DFT results

[CCSD(T)//ωB97X-D3(BJ)] CClBr2⁺ formation from gas-phase CClBr3 (e⁻ + CClBr3 → CClBr2⁺ + Br + 2e⁻): Eth (thermochemical, 0 K) = 10.16 eV
[ωB97M-V//ωB97X-D3(BJ)] dissociative ionization of gaseous PtCl2(CO) by electron impact to give PtCl2 + CO⁺ + 2 e⁻ (remark: not checked against measurements): Eth (thermochemical, 0 K) = 15.71 eV